| crystal | space group | system | method | remark | substitution energy E_sub [eV] |
|---|---|---|---|---|---|
| Nb1 S1 | #164 | scandium dopant on a niobium site, site fraction 1/18 | GGA-PBEsol | - | -1.79 |
| B2 RuAl | - | titanium dopant on a ruthenium site, site fraction 1/16 | PET-OMat-S (machine-learned potential) | - | -0.05 |
| Ga1 Pt1 V6 | #200 | tin dopant on a gallium site, site fraction 1/4 | HSE | - | 0.80 |
| Mg4AuCu | I422 | Ag substituting for Cu, 1 in 4 | GGA-PBEsol | - | -0.19 |
| Ge1 Ni2 | #194 | tin dopant on a germanium site, site fraction 1/12 | HSE | - | 0.50 |
| Cu2 Mg1 S2 Se2 Si1 | #5 | arsenic dopant on a sulfur site, site fraction 1/8 | r²SCAN | - | 1.92 |
| Ir1 Nb1 | #51 | vanadium dopant on a niobium site (site 2 of 2), site fraction 1/12 | vdW-DF-cx | doubtful: it includes the strain energy of another functional's geometry | 0.22 |
| Cd1 Pb3 S1 Se3 | #1 | silver dopant on a cadmium site, site fraction 1/4 | r2SCAN+rVV10 | doubtful: it includes the strain energy of another functional's geometry | 1.52 |
| O5 Ta2 | #65 | tin dopant on a tantalum site, site fraction 1/8 | revTPSS | doubtful: it includes the strain energy of another functional's geometry | 5.60 |
| NbPt3 | P21/m | Ag substituting for Nb (site 2 of 2), 1 in 8 | r2SCAN+SOC | doubtful: it includes the strain energy of another functional's geometry | 2.93 |
| ScPt2Ga7 | Fmmm | Sn substituting for Ga (12-fold site), 1 in 21 | GGA-PBEsol | - | 0.38 |
| Au1 Ga5 Ti6 | #71 | tungsten dopant on a titanium site (next to 2 Au, 6 Ga and 4 Ti), site fraction 1/18 | GGA-PBEsol | - | 1.13 |
| Pt4 V1 | #12 | tungsten dopant on a vanadium site, site fraction 1/6 | HSE | - | 0.46 |
| Bi1 Ca8 Sb5 | #82 | tin dopant on an antimony site (site 1 of 2), site fraction 1/10 | PET-OMAD-S (machine-learned potential) | - | 1.28 |
| rock-salt GaN | Fm-3m | Be substituting for Ga, 1 in 27 | DFT-LDA | doubtful: it includes the strain energy of another functional's geometry | 0.64 |
| Ag1 Cu1 In8 Ni2 | #89 | gold dopant on a nickel site (site 2 of 2), site fraction 1/4 | AM05 | doubtful: it includes the strain energy of another functional's geometry | -0.02 |
| Mo1 Se4 Ta2 Te2 | #156 | chlorine dopant on a tellurium site (site 2 of 2), site fraction 1/8 | PET-OMat-S (machine-learned potential) | doubtful: it includes the strain energy of another functional's geometry | -0.21 |
| Mg7 Sn1 | #139 | indium dopant on a tin site, site fraction 1/9 | DFT-LDA | doubtful: it includes the strain energy of another functional's geometry | 0.17 |
| Te1 Zn1 | #181 | nickel dopant on a zinc site, site fraction 1/12 | r²SCAN | - | 1.34 |
| Li1 Nb1 O3 | #6 | phosphorus dopant on an oxygen site (2-fold site), site fraction 1/18 | r²SCAN | - | 6.15 |
| Pb8Se5Te3 | C2/m | As substituting for Te (site 1 of 2), 1 in 9 | DFT-LDA | doubtful: it includes the strain energy of another functional's geometry | 1.25 |
| ScFeSi | P4/nmm | Co substituting for Fe, 1 in 8 | SevenNet-0 (machine-learned potential) | - | -0.39 |
| Ba2 Bi1 | #139 | arsenic dopant on a bismuth site, site fraction 1/10 | GGA-PBEsol | - | -0.03 |
| L12-ordered CoPt₃ | - | copper dopant on a cobalt site, site fraction 1/8 | rev-vdW-DF2 | doubtful: it includes the strain energy of another functional's geometry | -0.35 |
| Br5 Cl1 Cs2 Ta1 | #107 | tellurium dopant on a chlorine site, site fraction 1/4 | r²SCAN | - | 1.48 |
| Cu1 Ga5 Te8 | #5 | antimony dopant on a tellurium site (site 1 of 4), site fraction 1/24 | r2SCAN+SOC | doubtful: it includes the strain energy of another functional's geometry | 0.73 |
| Co5 Sb5 V4 | #82 | molybdenum dopant on a vanadium site, site fraction 1/8 | HSE | - | 1.48 |
| Mo1 S2 Te2 W1 | #11 | scandium dopant on a molybdenum site, site fraction 1/4 | optB88-vdW | doubtful: it includes the strain energy of another functional's geometry | -1.74 |
| Cd4HgZn3Se8 | P3m1 | Sb substituting for Se (site 4 of 8), 1 in 24 | GGA-PBEsol | - | 2.34 |
| S5 Se5 Sn3 Zr2 | #1 | chlorine dopant on a sulfur site (site 1 of 5), site fraction 1/10 | HSE06+D3(BJ) | doubtful: it includes the strain energy of another functional's geometry | -0.73 |
| thortveitite-type Sc2Ge2O7 | C2/m | Re substituting for Ge, 1 in 6 | optB88-vdW | doubtful: it includes the strain energy of another functional's geometry | 2.17 |
| Al5 Ba3 | #194 | indium dopant on an aluminum site (3-fold site), site fraction 1/20 | HSE | - | -0.41 |